{"compound": "cubic platinum dialuminide (PtAl2)", "space_group": "#225", "system": "vacancy-mediated Sb diffusion, at an Al lattice site with a paired Al vacancy, rich limits bounded by the pure elements or by spontaneously forming vacancies, no competing compounds included", "method": "PBEsol on r2SCAN geometries", "remark": "the same calculation in r2SCAN missed its lab check; diffusion in real samples may be far faster", "Ea for diffusion, equilibrium cv, Pt-rich [eV]": 2.13, "Ea for diffusion, equilibrium cv, Al-rich [eV]": 3.43}
{"compound": "gaseous RuH2", "system": "name: ruthenium dihydride", "method": "G0W0@ωB97X-D3(BJ)//ωB97X-D3(BJ)", "remark": "not checked against measurements", "binding energy of occupied level 1, counted from the highest, with levels of like energy grouped [eV]": 8.1, "binding energy of occupied level 2, counted from the highest, with levels of like energy grouped [eV]": 8.5, "binding energy of occupied level 3, counted from the highest, with levels of like energy grouped [eV]": 9.1, "binding energy of occupied level 4, counted from the highest, with levels of like energy grouped [eV]": 9.8, "binding energy of occupied level 5, counted from the highest, with levels of like energy grouped [eV]": 10.8, "binding energy of occupied level 6, counted from the highest, with levels of like energy grouped [eV]": 11.0}
{"compound": "low-density a-InGaZnO4 (ρ = 5.24 g/cm³)", "system": "O atom (neighbours Ga at 1.89 Å (which has 5 O), In at 2.16 Å (5 O), In at 2.26 Å (5 O), In at 2.26 Å (6 O)), defect-free, melt-quenched sample 6, broadened by 1 eV, energy scale aligned to the experimental peak of ZnO", "method": "r2SCAN with a full core hole", "remark": "not checked against measurements; a learned potential made the glass", "O K-edge absorption cross section at the 1st of 2 peaks [Mb]": 1.04, "cross section at the 2nd of 2 maxima in the O K-edge NEXAFS [Mb]": 1.00}
{"compound": "CH3CHCHC adsorbed on Si/Ti-terminated C54-TiSi2(131) (axes a < b < c)", "method": "rev-vdW-DF2", "remark": "this method missed its lab check", "formation energy relative to CH4(g) and H2(g) [eV]": 2.88}
{"compound": "β-gallia", "space_group": "#12", "system": "N(O)-V(Ga), Ga site with 4 O neighbours at a mean 1.84 Å and O site with 3 Ga neighbours at a mean 1.87 Å, magnetic moment 1 μ_B at q = +1 and 2 μ_B at q = 0, metastable configuration at q = +1", "method": "HSE06", "remark": "it has rearranged away from the named sites; the same atoms are lower as another defect; one charge is never the lowest (negative U); one vibration describes it poorly; the host also self-traps holes; such barriers missed their lab check, and real ones can be far lower", "classical hole capture barrier at charge 0 from the configuration coordinate diagram [eV]": 0.16}
{"compound": "HfZrO4", "space_group": "Pc", "system": "Sr on Hf's site, net spin 2 μB at charge +2 and 1 μB at charge +1", "method": "r2SCAN", "remark": "the same atoms are lower as another defect; the host itself traps this carrier about as well; this method missed its lab check", "(2+/+) level relative to the valence band maximum [eV]": 0.01, "(2+/+) level's depth below the conduction band minimum [eV]": 4.45}
{"compound": "fluorinated monoclinic HfO2(001), with 7.6 bridging F per nm²", "system": "O atom (bonded to C) of intact adsorbed CO2, coverage 0.95 per nm²", "method": "HSE06 ΔSCF on r2SCAN+rVV10 geometries", "remark": "not checked against measurements; one of several forms of this termination; the surface is metastable, as it has a lower form; less sure, as electrons probably drifted into a level that the hole pulls down", "EB(O 1s) − EB(O 1s, O bonded to C in CO2 gas) [eV]": -0.32}
{"compound": "amorphous indium gallium zinc oxide with an atomic ratio of In:Ga:Zn = 3:2:1", "system": "Ga atom (with a share of the trapped electrons; neighbours O at 1.85, 1.90 and 1.95 Å; nearest metal Ga at 2.44 Å; 1.77 Å from the defect) at an O vacancy (charge 0; the missing O was bonded to 2 In and 2 Ga; nearest metals Ga at 1.7 Å, Ga at 1.8 Å, In at 2.0 Å, In at 2.4 Å and In at 3.5 Å)", "method": "HSE06 ΔSCF on r2SCAN geometries", "remark": "not checked against measurements; a learned potential made the glass; includes a lasting rearrangement of the glass", "EB(Ga 2p) − ⟨EB(Ga 2p, defect-free film)⟩ [eV]": -0.03}